{"compound": "Mo2Ru3", "space_group": "P-3m1", "system": "5 GPa", "method": "r2SCAN meta-GGA", "density of states within about 0.2 eV of the Fermi level [states/eV per atom]": 0.930}
{"compound": "Ta2TiVC4", "space_group": "Pmmm", "system": "biaxially strained by -0.8% in the (010) plane", "method": "DFT (PBEsol)", "density of states within about 0.2 eV of the Fermi level [states/eV per atom]": 0.370, "energy relative to the unstrained cell [meV/atom]": 3.601, "mean in-plane stress, positive in tension [GPa]": -6.681}